DFT results

PBE0 run on eitelite Na2MgC2O6 finished: computed least direct gap = 7.49 eV, density = 2.73 g/cm³, energy above competing phases = -10 meV/atom [expt.: density = 2.737 g/cm³ (eitelite)]
r2SCAN+U run on TiCoLiO4 (Imma, orthorhombic) finished: computed least direct gap = 2.63 eV
r2SCAN meta-GGA run on Au2YCaSi2 (P-6m2, hexagonal) finished: shear modulus = 30 GPa, Young's modulus = 78 GPa
HSE06 hybrid DFT run on CaSrCs2Cl6 (Fm-3m, cubic) finished: computed band gap = 6.6 eV
r2SCAN meta-GGA run on ZrLi2S3 (C2/m, monoclinic) finished: magnetic moment = 0.0 μB/atom
r2SCAN+U run on Sr2VO9As2 (Cc, monoclinic) finished: density = 4.74 g/cm³, energy above competing phases = -15 meV/atom
HSE06 hybrid DFT run on BeMg2Se3 (Cmc21, orthorhombic) finished: computed band gap = 3.9 eV
DFT (PBE) run on YUO4 (Fddd) finished: formation energy = -3.4 eV/atom